DFT results

Al2Y2Rb2OS6 (P-31m) / r2SCAN meta-GGA / magnetic moment 0.00 μB/atom
AgGaGe2P4 (I-42m) / HSE06 hybrid DFT / calculated least direct gap 0.59 eV
lithium niobium vanadium sulfide (Li2NbVS4) (Pmma) / r2SCAN+rVV10 / calculated Kane energy of the transition across the least direct gap 0.00 eV
copper titanium telluride (Cu3TiTe4) (P-43m), spin-orbit: if heavy / Eliashberg theory (on r2SCAN's linear response, with PBEsol's spin-orbit correction) / coherence length without defects 132 nm / product of λ and the phonons' mean square energy in r2SCAN, with any correction for spin-orbit coupling 159 meV²